## c-BN, ε_biax = -1% in the (111) plane
SevenNet-0 (machine-learned potential) results
elastic strain energy: 3.332 meV atom⁻¹
average in-plane normal stress (+ tensile, − compressive): -9.156 GPa

## antifluorite Na2Te, -1.6% [110] uniaxial strain
PET-OMat-S (machine-learned potential) results
elastic strain energy: 0.633 meV atom⁻¹
stress along the uniaxial loading direction (positive for tension): -0.404 GPa